{"formula": "SiMe4 adsorbed on fluorinated anatase TiO2(101), with 5.2 terminal F and 5.2 bridging F per nm²", "case": "coverage 0.86 per nm², intact", "xc": "RPBE-D3//r2SCAN+rVV10", "remark": "not checked against measurements", "E_ad (negative values indicate attraction to the surface) [eV]": -0.38}